DFT results

DFT-PBEsol run on Ti2ZrHfO8 (P2_1), 2 + 2 superlattice finished: Hf–neighbour distance averaged over the 6 closest atoms = 2.070 Å, Zr–neighbour distance averaged over the 6 closest atoms = 2.092 Å
r²SCAN+D3(BJ) run on Hf2S2SeTe (Cm) finished: Hf–neighbour distance averaged over the 6 closest atoms = 2.653 Å
DFT-r2SCAN run on Ti2ZrHfSi2Ge2 (Pm), 2 + 2 superlattice finished: Hf–neighbour distance averaged over the 6 closest atoms = 2.738 Å, Zr–neighbour distance averaged over the 6 closest atoms = 2.755 Å